First-principles data

| formula | symmetry | theory | lightness in the CIE L*a*b* color space | colour parameter a* | CIELAB b* | chroma in the CIE L*a*b* colour space |
|---|---|---|---|---|---|---|
| Ge2 Hf1 Ni4 Sc2 Si2 | #71 | r2SCAN | 75 | -3 | 2 | 4 |
| LaRuAl intermetallic | #62 | r2SCAN | 81 | 1 | 1 | 1 |
| lanthanum palladium arsenide (La2PdAs) | #63 | r2SCAN+rVV10 | 68 | -1 | 3 | 3 |
| BaPdZnSn2 intermetallic | #119 | r2SCAN | 79 | -6 | 2 | 6 |